Calculated properties

The etch step (*Ge)(*GeH)2GeH + Br(g) → (*Ge)(*GeH)2Ge• + HBr(g) (Br• taking H) on Ge(110), with one H on each top Ge atom (1.36 nm² cell) was studied in r2SCAN+rVV10 (remark: other bonds change too; the etchant has already bound at the start; the saddle may be that of another motion), where its Br-H distance at the transition state (a bond that the reaction forms) equals 2.61 Å and its scissile Ge–H bond length in the transition structure equals 1.55 Å.